- Ag2TeS3 (Cc): DFT (r2SCAN) formation enthalpy -0.11 eV per atom
- Zn3Sc2Os (P4/mmm): vdW-DF3-opt1 formation enthalpy -0.33 eV per atom
- Nb$_{6}$Ga$_{2}$C (niobium gallium carbide) (P4/mmm, No. 123): hybrid DFT (HSE06) formation enthalpy -0.34 eV per atom
- CaOCl (C2/m, No. 12): r2SCAN+rVV10 (remark: doubtful: it includes the strain energy of another functional's geometry) formation enthalpy -2.50 eV per atom
- Na2TlInF6 (R3): DFT (r2SCAN) formation enthalpy -2.70 eV per atom
- Sc$_{2}$Br$_{4}$ICl (Cm, No. 8): DFT-LDA formation enthalpy -2.06 eV per atom
- intermetallic Pt$_{4}$Pd$_{3}$Au$_{5}$ (Cm, No. 8): r2SCAN-L formation enthalpy -0.03 eV per atom
- BaLuO$_{6}$Br (P312, No. 149): DFT (r2SCAN) formation enthalpy -1.57 eV per atom
- K$_{2}$AgTlI$_{4}$ (potassium silver thallium iodide) (P2/m, No. 10): rVV10 formation enthalpy -1.18 eV per atom
- Ti$_{3}$PtN (titanium platinum nitride) (Pmmm, No. 47): MACE-MPA-0 (machine-learned potential) formation enthalpy -1.14 eV per atom
- Ca$_{2}$MgSi$_{3}$ (calcium magnesium silicide) (R-3m, No. 166): r2SCAN+D3(BJ)-ATM formation enthalpy -0.33 eV per atom
- Ti4C3 (C2/m): DFT (PBEsol) formation enthalpy -0.81 eV per atom